Computed values

Calculations on the gas-phase dissociative electron attachment e⁻ + SiMe3(OAc) → SiMe3⁻ + OAc with B2GP-PLYP-D3(BJ)//ωB97X-D3(BJ) (remark: not checked against measurements) yield a thermochemical reaction threshold ΔE(0 K) of 4.47 eV.